inverse Heusler Fe2CoGa
functional: r²SCAN
density: 8.51 g/cm³
energy above competing phases: 70 meV/atom
cohesive energy: 4.33 eV/atom
states at Fermi level: 0.69 per eV per atom

TlAgTi2V2O10 (space group Pna21, #33)
functional: r2SCAN+U
density: 4.66 g/cm³
energy above competing phases: 39 meV/atom

ZnBe2N2 (space group R-3m, #166)
functional: r²SCAN
density: 4.17 g/cm³
energy above competing phases: 112 meV/atom
cohesive energy: 4.44 eV/atom

Cs2Cd5SnSe8 (space group P-42m, #111)
functional: r2SCAN+rVV10
density: 5.32 g/cm³
energy above competing phases: 152 meV/atom
cohesive energy: 2.81 eV/atom

Ti3S4 (space group P-3m1, #164)
functional: rev-vdW-DF2
density: 3.94 g/cm³
energy above competing phases: 92 meV/atom
states at Fermi level: 0.98 per eV per atom
experiment: Ti3S4 (R-3m): density 3.82 g/cm³ (X-ray density, X-ray powder diffraction)

Bi7Ga2O11 (space group Aem2)
functional: r2SCAN+rVV10
density: 8.82 g/cm³
energy above competing phases: 75 meV/atom
cohesive energy: 4.09 eV/atom
states at Fermi level: 0.09 per eV per atom

BaGeF6 (space group R-3m)
functional: r2SCAN+rVV10
density: 4.95 g/cm³
energy above competing phases: -125 meV/atom
cohesive energy: 4.84 eV/atom
experiment: density 4.56 g/cm³

Hf2Te (space group Pnma)
functional: r²SCAN
density: 12.12 g/cm³
energy above competing phases: 91 meV/atom
cohesive energy: 5.49 eV/atom
states at Fermi level: 0.54 per eV per atom

CdAu2SnSe4 (space group C2/c, #15)
functional: r²SCAN
density: 7.20 g/cm³
energy above competing phases: 87 meV/atom
cohesive energy: 2.96 eV/atom

FeNiPd2 (space group P4/mmm, #123)
functional: r²SCAN
density: 10.23 g/cm³
energy above competing phases: 38 meV/atom
cohesive energy: 4.48 eV/atom
states at Fermi level: 0.67 per eV per atom

La3Be2P4N11 (space group P4bm)
functional: r²SCAN
density: 4.82 g/cm³
energy above competing phases: 52 meV/atom
cohesive energy: 5.49 eV/atom

PaBO4 (space group I41/amd, #141)
functional: r²SCAN
density: 7.73 g/cm³
cohesive energy: 7.28 eV/atom

BiPSe3 (space group R3c, #161)
functional: r²SCAN
density: 5.23 g/cm³
energy above competing phases: 100 meV/atom
cohesive energy: 2.83 eV/atom

Cs4Li3Fe2Cr3O16 (space group P3, #143)
functional: r2SCAN+U
density: 3.54 g/cm³
energy above competing phases: 70 meV/atom

MnFeNi6 (space group I4/mmm, #139)
functional: r²SCAN
density: 8.75 g/cm³
energy above competing phases: -2 meV/atom
cohesive energy: 4.64 eV/atom
states at Fermi level: 0.43 per eV per atom

Ba2La2Nd2Mg3HfTa2O18 (space group P21/c, #14)
functional: r²SCAN
density: 7.38 g/cm³
energy above competing phases: 13 meV/atom

Ca2YTe3 (space group P-3m1, #164)
functional: r²SCAN
density: 4.88 g/cm³
energy above competing phases: 11 meV/atom
cohesive energy: 4.31 eV/atom
states at Fermi level: 0.23 per eV per atom

Pr4TmPb3Ge (space group Cmc21, #36)
functional: r²SCAN
density: 8.51 g/cm³
states at Fermi level: 0.442 per eV per atom

CuPt-ordered InGaSb2
functional: r2SCAN+rVV10
density: 5.63 g/cm³
energy above competing phases: 24 meV/atom
cohesive energy: 3.00 eV/atom

Sc3GaB (space group Pm-3m, #221)
functional: GGA-PBEsol
density: 3.75 g/cm³
energy above competing phases: 225 meV/atom
states at Fermi level: 1.11 per eV per atom

TlCaF3 (space group R3c)
functional: r²SCAN
density: 5.73 g/cm³
energy above competing phases: 35 meV/atom
cohesive energy: 4.63 eV/atom

tungstic oxide (space group P21, #4)
functional: r²SCAN
density: 7.12 g/cm³
energy above competing phases: -47 meV/atom
cohesive energy: 6.43 eV/atom
experiment: WO3 (P21/c): density 7.16 g/cm³ (specific gravity), cohesive energy 2439.8 kJ/mol (standard enthalpy of atomisation at 298 K)

Ra7BaPd2Te2 (space group P21/m, #11)
functional: r2SCAN+rVV10
density: 5.75 g/cm³
cohesive energy: 3.14 eV/atom

CdCl2-type CdBr2 (space group R-3m)
functional: r2SCAN+rVV10
density: 5.24 g/cm³
cohesive energy: 2.48 eV/atom
experiment: density 5.192 g/cm³ (C19), cohesive energy 2.261 eV per atom (298 K)

bismuth monotelluride (space group R3m, #160)
functional: r2SCAN+rVV10
density: 8.10 g/cm³
energy above competing phases: 51 meV/atom
cohesive energy: 2.70 eV/atom
states at Fermi level: 0.44 per eV per atom
experiment: BiTe (tsumoite, P-3m1): density 8.23 g/cm³

hexagonal lanthanum oxysulfide (space group P-3m1, #164)
functional: r2SCAN+rVV10
density: 5.77 g/cm³
energy above competing phases: -117 meV/atom
cohesive energy: 6.95 eV/atom
experiment: density 5.75 g/cm³ (hexagonal)

HfNbONS2 (space group R3m)
functional: r2SCAN+rVV10
density: 6.39 g/cm³
energy above competing phases: 84 meV/atom
cohesive energy: 6.47 eV/atom

MgSiTe3 (space group R-3, #148)
functional: r2SCAN+rVV10
density: 4.86 g/cm³
energy above competing phases: 103 meV/atom
cohesive energy: 3.19 eV/atom
states at Fermi level: 0.80 per eV per atom

cadmium(II) sulfide (space group R3m, #160)
functional: r²SCAN
density: 4.73 g/cm³
energy above competing phases: -416 meV/atom
cohesive energy: 2.81 eV/atom
experiment: CdS (P63mc): cohesive energy 538 kJ/mol (heats of formation); CdS (phase not stated): density 4.82 g/cm³ (single crystal, hexagonal, class 6mm)

Ti4CAs3 (space group P63/mmc, #194)
functional: r²SCAN
density: 5.82 g/cm³
energy above competing phases: 78 meV/atom
cohesive energy: 5.33 eV/atom
states at Fermi level: 0.60 per eV per atom

CsCuO (space group Pnma, #62)
functional: r2SCAN+U
density: 4.65 g/cm³
energy above competing phases: -60 meV/atom

Na2AgPS4 (space group P21)
functional: r²SCAN
density: 2.84 g/cm³
energy above competing phases: 22 meV/atom
cohesive energy: 3.30 eV/atom